DFT results

- gaseous SiF3(OCH2CF3)⁻, doublet, anion of: trifluoro(2,2,2-trifluoroethoxy)silane: ωB97X-D3(BJ) (remark: the ion is at best metastable) maximum Hirshfeld spin population on a single terminal F atom bonded to the central Si 0.11, Hirshfeld spin population on the 2,2,2-trifluoroethoxo ligand 0.04